Al6S7 (P21/m, #11); PET-OMat-S (machine-learned potential); cell volume per atom: 19 Å³ per atom
ZrTa2Mo3C6 (P2/m, #10); MACE-MPA-0 (machine-learned potential); cell volume per atom: 11 Å³ per atom